PBEsol gives magnesium-doped ZrO2 in the polar Pca2_1 phase, Mg on 3.12% of cation sites with compensating V_O on 1.56% of O sites ((111) thin film, -2% epitaxial strain, one Zr31MgO63 SQS supercell, lowest unconstrained path found for ferroelectric switching of 32 f.u.) (remark: not checked against measurements; its saddle is one of uniform reversal) a polarisation switching barrier of 18.1 meV per formula unit.
transition-state theory on optB88-vdW//r2SCAN+rVV10 gives (dimethylamino)trimethylsilane adsorbed on amorphous Si2N2O surface terminated with 1.7 NH2, 3.4 OH and 3.4 NH groups per nm² (1.18 nm² surface unit cell, gas-phase pressure of 10 Pa) (remark: not checked against measurements; one patch of a glass that a learned potential made; the slab has a lower form) a base-10 logarithm of the equilibrium fractional coverage of the intact adsorbate at 250 °C, without reactions of -5.7.
transition-state theory on rev-vdW-DF2//r2SCAN+rVV10 predicts that the reaction Hf(MeCp)2Me(OMe) → C14H19HfO* + H* (by C-H scission; Hf(MeCp)2Me(OMe) = methoxo(methyl)bis(methylcyclopentadienyl)hafnium) at a full inhibitor layer of butylphosphonic acid (bound by BuPO3H2 → PC4H10O3* + ½ H2; 5.7 per nm²), less one molecule per cell, on Ru(0001) (clean surface) (1.57 nm² surface unit cell, gas-phase pressure of 10 Pa) (remark: not checked against measurements; a higher saddle may lie on the way; an unconfirmed saddle; the reference layer relaxed to a lower form; with estimated vibrations) has an activation energy of the reaction from the adsorbed state, from the local Arrhenius slope at 250 °C of 3.09 eV, a log10 of the forward rate constant from the adsorbed state (s⁻¹) at 250 °C of -19.2 and a log10 of the fraction of impinging molecules that react at 250 °C of -32.1.
LC-ωPBE-D3(BJ)/SMD//B3LYP-D4 with no outer waters predicts that the aqueous conversion of [Cd(C3H3N2)(H2O)5]⁺ (octahedral, singlet, ligand bound by 1 ring N) to [Cd(C3H4N2)(OH)(H2O)3]⁺ (square pyramidal, singlet, ligand bound by 1 ring N, protonated at ring N) (balanced by liquid water; ligand, in any protonation state: pyrazole) (remark: not checked against measurements) has a standard Gibbs energy change (ΔG°, 25 °C) of -5.9 kJ mol⁻¹.
ωB97M-V//ωB97X-D3(BJ) gives the gas-phase electron-impact dissociative ionization Ga(GeH3)Cl2 + e⁻ → Ga(GeH3)Cl⁺ (rearranged) + Cl + 2e⁻ (remark: not checked against measurements) a thermochemical reaction threshold ΔE(0 K) of 10.45 eV.
detailed balance with unit sticking on r2SCAN+rVV10//rev-vdW-DF2 gives SiI4 on Si-terminated TaSi2(10-12) (remark: the same calculation in rev-vdW-DF2 missed its lab check on binding energies; some starts fell apart, so it may be short-lived) a log₁₀ of the desorption rate coefficient in s⁻¹ at 200 °C of 9.5, a log₁₀ of the desorption rate coefficient in s⁻¹ at 300 °C of 10.7 and a log₁₀ of the desorption rate coefficient in s⁻¹ at 400 °C of 11.5.
HSE06 predicts that Si_i in o-hafnia in #29 (chemical potentials referenced to the elemental phases) (remark: a lower state may be missing; not checked against measurements) has a defect formation energy at mid-gap of 2.17 eV, a most stable charge state with the Fermi level at midgap of 4 e, a formation energy at the VBM for charge state +4 of -9.97 eV, a formation energy at the VBM for charge state +2 of -2.24 eV, a formation energy at the VBM for charge state 0 of 6.77 eV and a formation energy at the VBM for charge state -2 of 16.77 eV.
r2SCAN+rVV10 predicts that a shorted capacitor of tetragonal (P4mm) PbZr0.5Ti0.5O3 (001) between MoO2-ended SrMoO3(001) electrodes (17 cation planes thick, ending in PbO, ordered alloy, cubic perovskite SrMoO3 strained to fit the film, abrupt single-domain model, at the interface that the polarization points away from) (remark: not checked against measurements) has a density of atomic contacts across the interface between film-side O and electrode-side Mo of 6.3 per nm², a min. contact length (film O to electrode Mo) of 1.87 Å and an average length of interfacial contacts between O atoms of the film and Mo atoms of the electrode of 1.90 Å.